First-principles data

r²SCAN+rVV10 gives an isolated slab with 2 metal-atom layers built from bulk ferroelectric Pca21 HfO₂ in the (111) orientation (polar along c, each face carrying 4 H₂O per 45 Å² surface cell) (remark: not checked against measurements) a vertical distance from cation layer 1 to cation layer 2, counted from the surface with positive bound charge of 2.980 angstrom.